Computed values

When a shorted capacitor of wurtzite Al0.67Sc0.33N (0001) between Mo(110) electrodes (8 cation planes thick, ordered alloy with zigzag chains of the rarer cation, bcc Mo strained to fit the film, single domain, with 1/3 F added for each outermost cation at its top interface, polarized toward the top interface) is calculated with LDA on r²SCAN+rVV10 geometries (remark: the same calculation in HSE06 missed its lab check), the n-type SBH (polarization away from the interface) is 0.74 eV, the electron barrier height for polarization directed toward the interface is 1.05 eV, the hole Schottky barrier height with polarization pointing away from the interface is 2.04 eV and the Φ_p (P pointing toward the interface) is 1.74 eV.

When a shorted capacitor of wurtzite AlN (0001) on Pt(111) and under Ti-ended TiN(111) (8 cation planes thick, fcc Pt and rock-salt TiN strained to fit the film, abrupt single-domain model, polarized toward the top interface) is calculated with HSE06 band edges on the r²SCAN+rVV10 line-up (remark: this method missed its lab check; an electrode reconstructed), the n-type SBH (polarization away from the interface) is 3.55 eV, the electron barrier height for polarization directed toward the interface is 2.67 eV, the hole Schottky barrier height with polarization pointing away from the interface is 2.09 eV and the Φ_p (P pointing toward the interface) is 2.98 eV.

We ran spin-polarized r²SCAN+rVV10 on geometries relaxed without spin on a shorted capacitor of polar (Pca21) Hf0.5Zr0.5O2 (001) between O-ended IrO2(100) electrodes (8 cation planes thick, ordered alloy, rutile IrO2 strained to fit the film, abrupt single-domain model, polarization counted from cubic fluorite, with 1/2 O added for each outermost cation at its top interface, polarized toward the top interface) (remark: the same calculation in HSE06 missed its lab check; an electrode reconstructed) and found that its n-type SBH (polarization away from the interface) is 3.69 eV, its electron barrier height for polarization directed toward the interface is 4.44 eV, its hole Schottky barrier height with polarization pointing away from the interface is 0.97 eV and its Φ_p (P pointing toward the interface) is 0.21 eV.

We ran TASK on r²SCAN+rVV10 geometries on ferroelectric t-BaTiO₃(001) (P4mm) between (001)-oriented aluminum plates with no voltage across them (16 cation planes thick, ending in TiO2 below and BaO above, fcc Al strained to fit the film, started as one domain, polarized toward the top interface, polarity named as it started) (remark: the same calculation in HSE06 missed its lab check; the film split into two opposed domains, so its polarization and field are only means; an electrode reconstructed; carriers spilled into the film in r2SCAN+rVV10, so barriers and fields reflect a pinned band edge, not the interface; rough, as the potential in the film isn't linear) and found that its n-type SBH (polarization away from the interface) is -0.18 eV, its electron barrier height for polarization directed toward the interface is -0.57 eV, its hole Schottky barrier height with polarization pointing away from the interface is 2.73 eV and its Φ_p (P pointing toward the interface) is 3.12 eV.

We ran PBEsol on r²SCAN+rVV10 geometries on the W/o-ZrO₂/W stack in short circuit ((001)-oriented Pca2_1 film, (110)-oriented metal) (8 cation planes thick, bcc W strained to fit the film, abrupt single-domain model, polarization counted from cubic fluorite, with 1/2 O added and 1/2 H added for each outermost cation at its top interface, polarized away from the top interface) (remark: the same calculation in HSE06 missed its lab check) and found that its n-type SBH (polarization away from the interface) is 1.17 eV, its electron barrier height for polarization directed toward the interface is 1.61 eV, its hole Schottky barrier height with polarization pointing away from the interface is 2.67 eV and its Φ_p (P pointing toward the interface) is 2.22 eV.

We ran PBEsol on r²SCAN+rVV10 geometries on (0001)-oriented wurtzite Ga₀.₆₇Sc₀.₃₃N between short-circuited aluminum-terminated NiAl(001) electrodes (film thickness: 8 cation planes, alloy order: zigzag minority-cation chains, electrodes: CsCl-type NiAl strained to the film, interfaces: abrupt, single domain) (remark: the same calculation in HSE06 missed its lab check) and found that its n-type SBH (polarization away from the interface) is 0.66 eV, its electron barrier height for polarization directed toward the interface is 1.59 eV, its hole Schottky barrier height with polarization pointing away from the interface is 2.40 eV and its Φ_p (P pointing toward the interface) is 1.48 eV.

We ran LDA on r²SCAN+rVV10 geometries on a short-circuited metal/ferroelectric/metal stack of wurtzite Al₀.₆₇Sc₀.₃₃N (0001) on Pt(111), topped by W(110) (8 cation planes thick, ordered alloy with zigzag chains of the rarer cation, fcc Pt and bcc W strained to fit the film, abrupt single-domain model, polarized away from the top interface) (remark: the same calculation in HSE06 missed its lab check; an electrode reconstructed) and found that its n-type SBH (polarization away from the interface) is 0.76 eV, its electron barrier height for polarization directed toward the interface is 1.84 eV, its hole Schottky barrier height with polarization pointing away from the interface is 2.11 eV and its Φ_p (P pointing toward the interface) is 1.03 eV.

When (0001)-oriented wurtzite Al₀.₆₇Sc₀.₃₃N between short-circuited titanium-terminated TiN(111) electrodes (8 cation planes thick, ordered alloy with zigzag chains of the rarer cation, rock-salt TiN strained to fit the film, single domain, with Mg in place of all the outermost cations at its top interface, polarized away from the top interface) is calculated with RPBE on r²SCAN+rVV10 geometries (remark: the same calculation in HSE06 missed its lab check; the electrode is strained by up to 5.6%), the n-type SBH (polarization away from the interface) is 1.44 eV, the electron barrier height for polarization directed toward the interface is 1.56 eV, the hole Schottky barrier height with polarization pointing away from the interface is 1.54 eV and the Φ_p (P pointing toward the interface) is 1.42 eV.

When a shorted capacitor of tetragonal (P42/nmc) Hf0.5Zr0.5O2 (100) between Pt(110) electrodes (8 cation planes thick, ordered alloy, clamped to the polar phase's lattice, pseudocubic indices, fourfold axis in the plane along the polar phase's long axis, fcc Pt strained to fit the film, abrupt single-domain model) is calculated with PBEsol on r²SCAN+rVV10 geometries (remark: the same calculation in HSE06 missed its lab check; the electrode is strained by up to 5.7%; an electrode reconstructed), the n-type Schottky barrier height Φ_Bn (mean of the two interfaces) is 1.92 eV and the average p-type Schottky barrier height of the two interfaces is 2.25 eV.

When a shorted capacitor of polar (Pca21) Hf0.5Zr0.5O2 (001) between W(110) electrodes (8 cation planes thick, ordered alloy, bcc W strained to fit the film, abrupt single-domain model, polarization counted from cubic fluorite, with Zr in place of all the outermost cations at its top interface, polarized toward the top interface) is calculated with PBEsol on r²SCAN+rVV10 geometries (remark: the same calculation in HSE06 missed its lab check), the n-type SBH (polarization away from the interface) is 1.31 eV, the electron barrier height for polarization directed toward the interface is 1.82 eV, the hole Schottky barrier height with polarization pointing away from the interface is 2.74 eV and the Φ_p (P pointing toward the interface) is 2.23 eV.

We ran HSE06 band edges on the r²SCAN+rVV10 line-up on a shorted capacitor of tetragonal (P4mm) PbTiO3 (001) on SrO-ended SrRuO3(001) and under SrO-ended SrVO3(001) (17 cation planes thick, ending in TiO2, cubic perovskite SrRuO3 and cubic perovskite SrVO3 strained to fit the film, abrupt single-domain model, polarized away from the top interface, reached by spontaneous reversal from the opposite polarity) (remark: this method missed its lab check; carriers spilled into the film in r2SCAN+rVV10, so barriers and fields reflect a pinned band edge, not the interface) and found that its n-type SBH (polarization away from the interface) is 1.48 eV, its electron barrier height for polarization directed toward the interface is 0.22 eV, its hole Schottky barrier height with polarization pointing away from the interface is 1.37 eV and its Φ_p (P pointing toward the interface) is 2.64 eV.

When (0001)-oriented wurtzite Al₀.₇₅Y₀.₂₅N between short-circuited carbon-terminated TaC(111) electrodes (8-cation-plane alloy slab with ordered zigzag chains of the minor cation, TaC in the NaCl structure epitaxially strained to the slab, atomically abrupt contacts, no domain walls) is calculated with TASK on r²SCAN+rVV10 geometries (remark: the same calculation in HSE06 missed its lab check; the electrode is strained by up to 6.2%), the n-type SBH (polarization away from the interface) is 1.90 eV, the electron barrier height for polarization directed toward the interface is 2.96 eV, the hole Schottky barrier height with polarization pointing away from the interface is 2.40 eV and the Φ_p (P pointing toward the interface) is 1.34 eV.

When a shorted capacitor of tetragonal (P4mm) PbTiO3 (001) between Cu(001) electrodes (16 cation planes thick, ending in TiO2 below and PbO above, fcc Cu strained to fit the film, abrupt single-domain model, polarized toward the top interface) is calculated with PBEsol with a finer k-mesh on r²SCAN+rVV10 geometries (remark: the same calculation in HSE06 missed its lab check; the electrode is strained by up to 8.7%; a band edge is near the Fermi level in r2SCAN+rVV10, so carriers may spill into the film), the n-type SBH (polarization away from the interface) is 0.81 eV, the electron barrier height for polarization directed toward the interface is 0.11 eV, the hole Schottky barrier height with polarization pointing away from the interface is 0.86 eV and the Φ_p (P pointing toward the interface) is 1.57 eV.

When a ferroelectric Pca2_1 HfO₂(001) film sandwiched between Ti-terminated TiN(111) electrodes under short-circuit conditions (8 cation planes thick, rock-salt TiN strained to fit the film, abrupt single-domain model, polarization counted from cubic fluorite, with 1/2 F added for each outermost cation at its top interface, polarized away from the top interface) is calculated with RPBE on r²SCAN+rVV10 geometries (remark: the same calculation in HSE06 missed its lab check), the n-type SBH (polarization away from the interface) is 1.24 eV, the electron barrier height for polarization directed toward the interface is 1.19 eV, the hole Schottky barrier height with polarization pointing away from the interface is 3.33 eV and the Φ_p (P pointing toward the interface) is 3.38 eV.

We ran r²SCAN+rVV10 on a shorted capacitor of tetragonal (P42/nmc) HfO2 (100) between RuAl(110) electrodes (8 cation planes thick, clamped to the polar phase's lattice, pseudocubic indices, fourfold axis in the plane along the polar phase's long axis, CsCl-type RuAl strained to fit the film, abrupt single-domain model) (remark: the same calculation in HSE06 missed its lab check; the film's middle turned polar) and found that its n-type Schottky barrier height Φ_Bn (mean of the two interfaces) is 1.53 eV and its average p-type Schottky barrier height of the two interfaces is 3.45 eV.

When a RuAl/Hf₀.₅Zr₀.₅O₂/RuAl capacitor (polar Pca2_1 (001) film, (110) electrodes, short-circuited) (8 cation planes, ordered alloy, strained CsCl-type RuAl (film lattice), abrupt monodomain, P vs cubic fluorite, +1/2 F per outermost cation at the top interface, P toward the top interface) is calculated with RPBE on r²SCAN+rVV10 geometries (remark: the same calculation in HSE06 missed its lab check), the n-type SBH (polarization away from the interface) is 1.49 eV, the electron barrier height for polarization directed toward the interface is 1.96 eV, the hole Schottky barrier height with polarization pointing away from the interface is 2.66 eV and the Φ_p (P pointing toward the interface) is 2.19 eV.